Simulation summary

Compound, Space group, Case, Functional, Remark, Result
amorphous InGaZnO4 generated with a cooling rate of 270 K/ps, -, "O atom (neighbours In at 2.05 Å (which has 5 O), Zn at 2.09 Å (5 O), In at 2.11 Å (5 O), In at 2.45 Å (6 O)), quenched structure 6, no defects", LAK ΔSCF on r2SCAN geometries, not checked against measurements; a learned potential made the glass, core-level O 1s binding-energy shift (relative to its element's mean in the defect-free film) -0.48 eV
amorphous SiO2 with 4.1 OH per nm², -, "O atom (in a molecule with no bond to the surface; bonded to C; accepting an H bond from O) of intact adsorbed EtCOOH, coverage 0.69 per nm²", HSE06 ΔSCF on r2SCAN+rVV10 geometries, "not checked against measurements; one small patch, and a learned potential made the glass; the surface is metastable, as it has a lower form", core-level O 1s binding-energy shift (relative to O bonded to C in gaseous EtCOOH) -0.38 eV
amorphous HfO2 on amorphous In3GaZn2O8, -, O atom (bonded to 3 Hf at 1.99 to 2.61 Å and 1 Ag at 2.35 Å; bonded to the added Ag; 1.2 Å into the amorphous HfO2 from the interface) at interstitial Ag (charge +1; 0.5 Å into the amorphous In3GaZn2O8 from the interface) in a stack, PBEsol ΔSCF on HSE06 geometries, atoms' shifts narrowly missed their lab check; one small model of the interface; includes a wider rearrangement of the stack; atoms move off their sites, core-level O 1s binding-energy shift (relative to the same atom without the defect) 0.31 eV; initial-state part of the O 1s shift (relative to the same atom without the defect) 0.43 eV; final-state (screening) part of the O 1s shift (relative to the same atom without the defect) -0.12 eV
SiO2 on (111) silicon, -, O atom (bonded to 2 Si at 1.59 to 1.60 Å with an angle of 164°; 6.0 Å into the amorphous SiO2 from the interface) in a stack, HSE06 ΔSCF, atoms' shifts narrowly missed their lab check; one small model of the interface, core-level O 1s binding-energy shift (relative to the mean line inside the amorphous SiO2) 0.02 eV
amorphous In-Ga mixed oxide with a molar In-to-Ga ratio of 1:1, -, "O atom (of a hydroxyl; neighbours Ga at 1.91 Å (which has 5 O), Ga at 2.03 Å (5 O), In at 2.63 Å (7 O); H at 0.985 Å; 0.99 Å from the defect) at interstitial H (charge -1; as a hydroxyl; nearest metals Ga at 2.5 Å, Ga at 2.5 Å, Ga at 2.5 Å, In at 2.5 Å and Ga at 3.1 Å)", HSE06 ΔSCF on r2SCAN geometries, "a learned potential made the glass; metals trap two of the electrons, and in HSE06 such forms are almost never as stable as charge +1; includes a lasting rearrangement of the glass; without the cell's charged background, about 0.2 eV higher per unit of positive charge", core-level O 1s binding-energy shift (relative to its element's mean in the defect-free film) 1.05 eV
Al2O3 layer on the (0001) surface of GaN, -, O atom (bonded to 3 Al at 1.72 to 1.89 Å; 3.7 Å from the defect's centre; 2.9 Å into the amorphous Al2O3 from the interface at the Ga face (0001) of GaN) at an O vacancy (charge 0; 2.7 Å into the amorphous Al2O3 from the interface at the Ga face (0001) of GaN) in a stack, PBEsol ΔSCF on HSE06 geometries, atoms' shifts narrowly missed their lab check; one small model of the interface; the glass has partly ordered, core-level O 1s binding-energy shift (relative to the mean line inside the amorphous Al2O3 without the defect) -0.65 eV; initial-state part of the O 1s shift (relative to the mean line inside the amorphous Al2O3 without the defect) -0.62 eV; final-state (screening) part of the O 1s shift (relative to the mean line inside the amorphous Al2O3 without the defect) -0.03 eV
baddeleyite (zirconium(IV) oxide), -, "(H_i + Cl_O) complex, charge +2, on the O site with 3 Zr at 2.05 to 2.16 Å, atom: O with 1 H at 0.98 Å, 3 Zr at 2.25 to 2.28 Å, 2 O at 2.57 to 2.72 Å and 1 Cl at 2.64 Å, 1.0 Å from the defect", r2SCAN ΔSCF, such values missed their lab check, core-level O 1s binding-energy shift (relative to the same site in the perfect crystal) 2.34 eV; core-level O 1s binding-energy shift (relative to the mean over O's sites in the perfect crystal) 2.12 eV; initial-state part of the O 1s shift (relative to the same site in the perfect crystal) 1.65 eV; final-state (screening) part of the O 1s shift (relative to the same site in the perfect crystal) 0.69 eV
amorphous In-Zn mixed oxide with a molar In-to-Zn ratio of 1:3, -, "O atom (neighbours Zn at 2.00 Å (which has 5 O), In at 2.03 Å (5 O), In at 2.05 Å (4 O); 2.31 Å from the defect) at an O vacancy (charge +2; the missing O was bonded to 2 In and 2 Zn; nearest metals In at 2.1 Å, Zn at 2.6 Å, Zn at 2.6 Å, In at 2.7 Å and Zn at 3.2 Å)", LAK ΔSCF on r2SCAN geometries, "not checked against measurements; a learned potential made the glass; includes a lasting rearrangement of the glass; without the cell's charged background, about 0.2 eV higher per unit of positive charge", core-level O 1s binding-energy shift (relative to its element's mean in the defect-free film) 0.44 eV
bare Cu(111), -, "O atom (in O2; bonded to O, and to 2 Cu of the surface) of reacted O3 (split into O2 (on Cu) and O (on Cu)), coverage 1.14 per nm²", r2SCAN ΔSCF on r2SCAN+rVV10 geometries, not checked against measurements; other products may be lower, "core-level O 1s binding-energy shift (relative to O bonded to 2 O in gaseous O3, after adding the adsorbate-free surface's work function) -12.06 eV; initial-state part of the O 1s shift (relative to O bonded to 2 O in gaseous O3, after adding the adsorbate-free surface's work function) -6.62 eV; final-state (screening) part of the O 1s shift (relative to O bonded to 2 O in gaseous O3, after adding the adsorbate-free surface's work function) -5.44 eV"
a-In–Ga–Zn–O with cation ratio In:Ga:Zn = 1:3:2, -, "O atom (neighbours Ga at 1.88 Å (which has 4 O), Ga at 1.91 Å (4 O), Ga at 1.96 Å (5 O)), quenched structure 4, no defects", r2SCAN ΔSCF, not checked against measurements; a learned potential made the glass, core-level O 1s binding-energy shift (relative to its element's mean in the defect-free film) 0.10 eV
amorphous ZrO2 on amorphous SiO2, -, O atom (bonded to 2 Si at 1.70 to 1.71 Å and 1 Zr at 2.36 Å; 1.4 Å into the amorphous SiO2 from the interface) in a stack, r2SCAN ΔSCF on HSE06 geometries, atoms' shifts narrowly missed their lab check; one small model of the interface; includes this model's interface dipole, core-level O 1s binding-energy shift (relative to the mean line inside the amorphous ZrO2) 2.30 eV
β-Ga2O3, C2/m, "Sb on Ga's site, charge 0, on the Ga site with 6 O at 1.94 to 2.07 Å, atom: O with 3 Ga at 1.85 to 1.96 Å, 3.3 Å from the defect", r2SCAN ΔSCF, such values missed their lab check, core-level O 1s binding-energy shift (relative to the same site in the perfect crystal) 0.17 eV; core-level O 1s binding-energy shift (relative to the mean over O's sites in the perfect crystal) 0.30 eV; initial-state part of the O 1s shift (relative to the same site in the perfect crystal) 0.25 eV; final-state (screening) part of the O 1s shift (relative to the same site in the perfect crystal) -0.08 eV
alpha-aluminum(III) oxide, "R-3c, rhombohedral", "N_O center, charge +3, atom: O with 1 N at 1.49 Å and 3 Al at 1.86 to 2.17 Å, 1.5 Å from the defect", r2SCAN ΔSCF, such values missed their lab check, core-level O 1s binding-energy shift (relative to the perfect crystal) 3.74 eV; initial-state part of the O 1s shift (relative to the perfect crystal) 4.20 eV; final-state (screening) part of the O 1s shift (relative to the perfect crystal) -0.46 eV
a-In–Ga–Zn–O with cation ratio In:Ga:Zn = 2:1:1, -, "O atom (neighbours Zn at 1.89 Å (which has 3 O), Zn at 1.99 Å (4 O), In at 2.16 Å (4 O), In at 2.28 Å (6 O); 2.69 Å from the defect) at an O vacancy (charge 0; the missing O was bonded to 2 In and 2 Zn; nearest metals Zn at 1.6 Å, In at 1.9 Å, In at 2.2 Å, Zn at 2.4 Å and In at 3.5 Å)", r2SCAN ΔSCF, not checked against measurements; a learned potential made the glass, core-level O 1s binding-energy shift (relative to its element's mean in the defect-free film) 0.48 eV
pair of Pt(111) electrodes separated by amorphous HfO2, -, O atom (bonded to 4 Hf at 2.12 to 2.25 Å; 5.2 Å into the amorphous HfO2 from the electrode's outer plane) in a stack, r2SCAN ΔSCF, "atoms' shifts narrowly missed their lab check; one small model of the interface; the stack has a lower, rebuilt form; the shift's zero is unsure by a few tenths of an eV", core-level O 1s binding-energy shift (relative to the mean line 3 to 5.5 Å from the metal in the amorphous HfO2) -0.29 eV